Ti2BiSb3 in Fmm2
functional: HSEsol
average DOS within approximately ±0.2 eV of the Fermi level: 0.201 states/eV per atom

Hf5Cd4Al in P4/mmm
functional: DFT (PBEsol)
average DOS within approximately ±0.2 eV of the Fermi level: 0.880 states/eV per atom

Cu3SbTe4 in C2/m
functional: HSE06 hybrid DFT
average DOS within approximately ±0.2 eV of the Fermi level: 0.327 states/eV per atom

BaAuAg in C2/m, -2.25% uniaxial strain along [100]
functional: r2SCAN meta-GGA
average DOS within approximately ±0.2 eV of the Fermi level: 0.374 states/eV per atom
E(ε) − E(0): 2.285 meV per atom
uniaxial stress σ (positive in tension): -1.158 GPa

PbHgSe2 in Amm2
functional: LDA (VWN)
average DOS within approximately ±0.2 eV of the Fermi level: 0.389 states/eV per atom
average band velocity magnitude at E_F: 3.825 10⁵ m/s

VNi5 in Cmmm, -1.5% uniaxial strain along [001]
functional: AM05
average DOS within approximately ±0.2 eV of the Fermi level: 1.108 states/eV per atom

Ti3C2N in Immm
functional: DFT (PBEsol)
average DOS within approximately ±0.2 eV of the Fermi level: 0.262 states/eV per atom

Si3Sb4 in C2/m, at 7.5 gigapascals
functional: DFT (PBEsol)
average DOS within approximately ±0.2 eV of the Fermi level: 0.455 states/eV per atom

VRe in Pm-3m
functional: DFT-LDA
average DOS within approximately ±0.2 eV of the Fermi level: 0.493 states/eV per atom
average band velocity magnitude at E_F: 5.143 10⁵ m/s

RuCo6Ag3 in P3m1, +2.4% uniaxial strain along [1-100]
functional: DFT (PBEsol)
average DOS within approximately ±0.2 eV of the Fermi level: 0.800 states/eV per atom
spin polarisation of the electronic states near the Fermi level: -35.97 %
maximum atom-resolved spin moment: 1.767 μ_B
E(ε) − E(0): 5.307 meV per atom
uniaxial stress σ (positive in tension): 5.451 GPa

La3SnO2 in I4/mmm
functional: AM05
average DOS within approximately ±0.2 eV of the Fermi level: 0.408 states/eV per atom

LiCoN in Pmn2_1
functional: LDA (VWN)
average DOS within approximately ±0.2 eV of the Fermi level: 0.500 states/eV per atom

HfPt2S2Se4 in P3m1, at 1.5 gigapascals
functional: rev-vdW-DF2
average DOS within approximately ±0.2 eV of the Fermi level: 0.116 states/eV per atom

antiperovskite Sc3InN, under uniaxial strain of +1.5% in the [001] direction, other dimensions fixed
functional: mBEEF
average DOS within approximately ±0.2 eV of the Fermi level: 0.507 states/eV per atom
E(ε) − E(0): 2.194 meV per atom
uniaxial stress σ (positive in tension): 3.251 GPa

VTaNbN3 in P3m1, at 12 gigapascals
functional: DFT-LDA
average DOS within approximately ±0.2 eV of the Fermi level: 0.580 states/eV per atom

TaF3Cl in Pm-3m, in the VF3Cl lattice
functional: LAK
average DOS within approximately ±0.2 eV of the Fermi level: 0.338 states/eV per atom